Computed values

Task: estimate the RPBE on rescaled r2SCAN geometries result for the substitutional W-P pair (both on Cu sites) in cubic Cu (copper) (space group Fm-3m) (cell with 108 lattice sites, actual separation 3.62 Å, nominal site separation 3.57 Å, 4 mutual host neighbours) (remark: the same calculation in r2SCAN missed its lab check on indium's pairs in Cu and Ag).
Answer: binding energy (positive if they attract) -0.089 eV